Crystal; Space group; Case; Functional; Remark; Result
Sr3Ca3SiS8; R-3m; -; HSE06; -; computed direct gap Eg,dir 2.138 eV
ordered AgBSe₀.₅Te₁.₅; C2; (001) plane strained biaxially by +1.5%; PET-OMat-S (machine-learned potential); -; "strain energy Es 2.423 meV per atom; avg. in-plane stress (+ = tension) 1.037 GPa"
Au2CuSiTe4; I-4; -; HSE06; -; DOS within ~0.2 eV of EF 0.507 states/eV per atom
ordered In₀.₂₅Al₀.₇₅P₀.₂₅As₀.₇₅; Pmm2; under 8 GPa; PBEsol; doubtful; static εr 11.6